DFT results

- c-Si (Fd-3m) containing 1.5×10²¹ Tl atoms per cm³ on lattice sites (3.12 at.%), periodic array of neutral dopants, at the undoped r2SCAN lattice, no spin-orbit coupling: LAK on r2SCAN geometries (remark: not checked against measurements; the mass is rough, as the band is strongly mixed) doped-to-undoped band velocity ratio at the Fermi surface, corrected for supercell band folding 0.99
- W native oxide, modeled as a-WO<sub>3</sub> with 4.1 OH/nm², reaction O-H* + MoOCl4 → O-MoOCl3* + HCl, 1.46 nm² cell: r2SCAN+rVV10 (remark: one patch of a glass that a learned potential made; the saddle may be that of another motion) Bader partial charge on the reacting H atom in the transition-state structure 0.40 e, Bader partial charge on the reacting Mo atom in the transition-state structure 2.50 e, Bader partial charge on the reacting Cl atom in the transition-state structure -0.42 e